| Compound | Case | Method | Remark | Result |
|---|---|---|---|---|
| aqueous half-reaction [Cu(C4H4O6)(H2O)3] + e⁻ ⇌ [Cu(C4H4O6)(H2O)2]⁻ + H2O | ligand, in any protonation state: L-tartrate | LC-ωPBE-D3(BJ)/SMD//B3LYP-D4 with no outer waters and a literature proton hydration energy | the same calculation in ωB97M-V/SMD missed its lab check; the method's mean absolute error on like measurements is 0.44 V | standard reduction potential vs SHE 0.22 V |
| hydrogenated a-SiCN containing 39 atom % H (Si36N22C28H54 supercell) | reaction Si-C + H2S → Si-SH + H-C of one molecule with one Si-C bond, at one 1.9 Å bond picked as typical, with the attacked Si bonded to 1 N and 3 C, and the leaving C to 1 H and 3 Si at angles of 104°, 110° and 121° to the bond, with the molecule beside it, before it reacts | r²SCAN+rVV10 | the glass is a bond-switching model | distance from the attacked Si to the leaving C 1.90 Å; distance from the attacked Si to the molecule's S 3.29 Å; distance from the molecule's S to the transferred H 1.34 Å; distance from the leaving C to the transferred H 3.03 Å |
| aqueous conversion of [Cu(C2H3N3)(H2O)2]⁺ (T-shaped, singlet, ligand bound by 1 ring N, protonated at ring N) to [Cu(C2H3N3)(H2O)3]⁺ (tetrahedral, singlet, ligand bound by 1 ring N, protonated at ring N) | balanced by liquid water; ligand, in any protonation state: 1,2,4-triazole | ωB97M-V/SMD//B3LYP-D4 with 12 explicit outer waters and a learned potential's vibrations | not checked against measurements; unsure by about 10 kJ/mol; a structure keeps a stray imaginary mode | standard Gibbs energy change at 25 °C 29.0 kJ/mol |
| (101)-oriented α-cristobalite SiO2 with a single-silanol surface concentration of 4.9 × 10¹⁴ cm⁻² | C atom (in C6H16HfN2; bonded to 3 H and N; one of 2 alike) of the adsorbed product of the step O-H* + O-Hf(NEtMe)3* → (O)2Hf(NEtMe)2* + HNEtMe (earlier: Hf(NEtMe)4 binds at O-H and loses NEtMe as HNEtMe), coverage 0.61 per nm² | PBEsol ΔSCF on r²SCAN+rVV10 geometries | not checked against measurements; the product may have lower forms | core-level C 1s binding-energy shift (relative to C bonded to 3 H and N in gaseous Hf(NEtMe)4) 0.47 eV |
| pair of bare Mo(110) and, as its reference, amorphous HfO2 with 6.7 OH/nm² | initial uptake of Mo(C6H6)2 with no inhibitor, precursor at 10 Pa | transition-state theory on r²SCAN+rVV10 (no better than guessing on published processes) | this method missed its lab check on sticking probabilities; first steps on ideal surfaces, not a film's selectivity; one patch of a glass that a learned potential made; the limits are for a further step that takes 1 s or no time; this approach missed its lab check on selectivity; uptake on HfO2 is rough; uptake on Mo(110) may be too high | lower limit of log10 of the uptake rate on Mo(110) over that on HfO2 (150 °C) 0.0; upper limit of log10 of the uptake rate on Mo(110) over that on HfO2 (150 °C) 10.9 |
| AlCl3I(a) → AlCl3(a) + I(a) on Al3Sc(111)-Al/Sc | - | r²SCAN+rVV10//rev-vdW-DF2 | this method puts whole depositions too far uphill | reaction energy (each species adsorbed separately) -0.70 eV |
| aqueous conversion of [Fe(C2H6O2)(H2O)4]³⁺ (octahedral, sextet, ligand bound by 2 alcohol OH, protonated at coordinated alcohol O ×2) to [Fe(C2H6O2)(H2O)5]³⁺ (octahedral, sextet, ligand bound by 1 alcohol OH, protonated at alcohol O and coordinated alcohol O) | balanced by liquid water; ligand, in any protonation state: ethylene glycol | ωB97M-V/SMD//B3LYP-D4 with 12 explicit outer waters and a learned potential's vibrations | not checked against measurements; unsure by about 10 kJ/mol | standard Gibbs energy change at 25 °C 8.0 kJ/mol |
| (101)-oriented anatase TiO2 with a clean surface | reaction MoO2Cl2 → MoO2Cl* + Cl* (dissociative adsorption), 1.16 nm² cell | transition-state theory on HSE06-D3(BJ)//r²SCAN+rVV10 | r2SCAN+rVV10 missed its lab check on barriers; a lower path may exist | log10 of the rate constant of crossing the barrier in s⁻¹ (from the adsorbed state, 100 °C) 8.1; log10 of the rate constant of crossing the barrier in s⁻¹ (from the adsorbed state, 200 °C) 9.0; log10 of the rate constant of crossing the barrier in s⁻¹ (from the adsorbed state, 300 °C) 9.6; log10 of the rate constant of crossing the barrier in s⁻¹ (from the adsorbed state, 400 °C) 10.0 |
| gas-phase dissociation InCl2(SMe)⁺ → InCl2 + SMe⁺ | - | ωB97M-V//ωB97X-D3(BJ) | not checked against measurements | dissociation energy at 0 K 2.80 eV |
| ZnO (zinc oxide) | oxygen divacancy, charge +1, spin 1/2, about C1 symmetry, nucleus: O with 4 Zn at 1.95 to 1.99 Å, 1.95 Å from the atom with the most spin | r²SCAN on HSE06 geometries | this charge is never the stable one; in a test radical the isotropic part was over 25% off the all-electron value | isotropic ¹⁷O hyperfine coupling a -15.4 MHz; axial ¹⁷O hyperfine coupling b (A∥ = a + 2b) -3.99 MHz |
| reaction Rh(acac)(cod)(g) + 11 HCOOH(g) → Rh(s) + 24 CO(g) + 41/2 H2(g) | acac: acetylacetonate, cod: 1,5-cyclooctadiene | RPBE//rev-vdW-DF2 | this method missed its lab check, putting depositions too far uphill | electronic reaction energy 26.08 eV; reaction free energy with each gas at 1 bar (200 °C) -1.07 eV; reaction free energy with each gas at 1 bar (300 °C) -5.60 eV; reaction free energy with each gas at 1 bar (400 °C) -10.16 eV |
| Cl adsorbed on clean Pt(110), coverage 13.8 nm⁻² | removal of one surface atom as PtCl3(g), 0.87 nm² cell | rev-vdW-DF2//r²SCAN+rVV10 | not checked against measurements; a rebuilt layer, which a real surface needn't reach; an upper bound | removal energy (at the easiest site found, with any ligands taken from the surface) 2.60 eV |
| amorphous InGaZnO4 of low density (4.75 g/cm³) | O atom (bonded to 1 Ga and 2 Zn; 2.74 Å from the defect) at interstitial H (charge -1; as H on metal; nearest metals Ga at 1.6 Å, Zn at 2.4 Å, Ga at 3.3 Å, Zn at 3.4 Å and Zn at 3.5 Å) | DFT-r2SCAN | not checked against measurements; a learned potential made the glass; usually not the lowest form at this charge; without the cell's charged background, about 0.2 eV higher per unit of positive charge; with the core hole its sign may differ | initial-state O 1s binding-energy shift (relative to its element's mean in the defect-free film) -0.12 eV; initial-state O 1s binding-energy shift (relative to the same atom without the defect) -0.25 eV |
| the reaction SiICH3* → SiCH3* + I* on Si-terminated C54-TiSi2(111) | - | rev-vdW-DF2 | this method missed its lab check | activation barrier from the adsorbed reactant 0.32 eV |
| tin-doped Hf0.5Zr0.5O2 in the polar Pca2_1 phase, Sn on 12.5% of cation sites | stress-free, one quasi-random Hf14Zr14Sn4O64 cell, single domain, axis 1 the long one and 3 along the polarization as counted from fluorite | DFT-HSE06 | not checked against measurements | elastic constant C11 221 GPa; elastic constant C22 385 GPa; elastic constant C33 371 GPa; elastic constant C23 112 GPa; elastic constant C13 35 GPa; elastic constant C12 84 GPa |
| the first transition state in the aqueous cleavage of the Si-F bond of Si(OH)3-F by water | 3 further explicit waters, in pure water, associative path; at this point: Si-O forms and 2 H transfers | B3LYP-D4/C-PCM | - | Si-F distance (bond to the leaving group) 1.720 Å; magnitude of the imaginary frequency 428 cm-1; Si-O distance (forming bond) 1.784 Å; angle between the forming bond and the bond to the leaving group 178 degrees |